First-principles data

Q: What does r2SCAN+D3(BJ)-ATM give for cubic TaScCaBaO6 (F-43m, #216) (remark: doubtful: the cell and its end members may not have kept one structure)?
A: The excess enthalpy over a mechanical mixture of Fm-3m Ba2ScTaO6 and Fm-3m Ca2ScTaO6 is 12.08 meV/atom.